formula, method, remark, site-resolved spin magnetic moment of Sm [μB], observed
rhombohedral Sm, OFR2, 4f moments left out, 0.00, "ordered moment = 0.1 μB (rhombohedral, for Sm)"